Calculated properties

With r²SCAN, we obtain for ZnCr2Se2S2 (space group F-43m) an average chromium spin moment with its induced spin polarisation included of 3 μB.
Calculations on FrMnAtO₆ (space group P312) with r2SCAN+U yield an average manganese spin moment with its induced spin polarisation included of 3 μB.
With r²SCAN, we obtain for TiCrRuAl (space group F-43m) an average chromium spin moment with its induced spin polarisation included of 2.99 μB.
Calculations on C₈H₁₆CuF₆N₄O₄V (space group P2/c) with r2SCAN+rVV10 yield an average copper spin moment with its induced spin polarisation included of 1 μB and an average vanadium spin moment with its induced spin polarisation included of 1 μB.